Simulation summary

Compound & Symmetry & Case & Method & Remark & Result \\
\hline
Cd4SSe2Te & Pm & - & Stillinger-Weber (force field) & - & G$_{H}$ 29.22 GPa; Hill-averaged Young's modulus 73.78 GPa \\
shandite-type Rh$_{3}$Pb$_{2}$Se$_{2}$ & - & - & PBE & - & average DOS within approximately ±0.2 eV of the Fermi level 0.481 states/eV per atom \\
ZnCdGaAl$_{3}$O$_{8}$ & #160 & - & PBEsol & - & reciprocal of the direction-averaged inverse hole effective mass 0.974 m₀ \\
tungsten diselenide & - & two-dimensional structure & PBE & - & computed minimum direct band gap 1.558 eV \\
Mo-Ni compound Mo$_{2}$Ni & #164 & - & PBEsol & - & mean atomic volume 13.9 Å³ per atom \\
Cd2STe & P-4m2 & - & r²SCAN & without LO-TO splitting & highest phonon wavenumber at q = 0 (without LO–TO splitting) 231 1/cm \\
Co4Pd8PbSb3 & Pmm2 & - & PBE & - & maximum site-projected spin moment 1.550 μB \\
Ta2Be & I4/mcm & on the lattice of Ta2Si & PBE & - & average DOS within approximately ±0.2 eV of the Fermi level 0.666 states/eV per atom \\
Ga6AlAs6Sb & Cm & +1.6% biaxial strain in the (001) plane & PBEsol & - & maximum distance from Ga to its first-shell neighbors 2.638 Å; relative change in the (001) interplanar spacing -1.215 % \\
indium monoselenide & - & two-dimensional structure, -0.75% biaxial strain in its plane & PBEsol & - & reciprocal of the direction-averaged inverse hole effective mass 3.861 m₀; E$_{strained}$ − E$_{unstrained}$ 0.786 meV per atom; avg. in-plane σ$_{2D}$ (tension > 0) -0.548 N/m \\
titanium tantalum silicide (TiTaSi$_{2}$) & #47 & - & LDA & - & formation enthalpy -0.46 eV atom⁻¹ \\
titanium orthosilicate & #216 & - & BLYP & - & mean atomic volume 21.3 Å³ per atom \\
Ti-Co compound Ti$_{5}$Co$_{11}$ & #99 & +0.8% biaxial strain in the (100) plane & PET-OMat-S (machine-learned potential) & - & E$_{strained}$ − E$_{unstrained}$ 0.823 meV per atom; average in-plane normal stress (+ tensile, − compressive) 1.389 GPa \\
Si8C3Ge5 & Cm & -1.2% biaxial strain in the (001) plane & PBEsol & doubtful & E$_{strained}$ − E$_{unstrained}$ 3.028 meV per atom \\
magnesium zinc tin selenide (MgZnSnSe$_{4}$) & #82 & - & PET-MAD-S 1.6 (machine-learned potential) & - & mean atomic volume 27.2 Å³ per atom \\
barium carbonate & #160 & - & HSE06 & - & computed minimum direct band gap 6.265 eV \\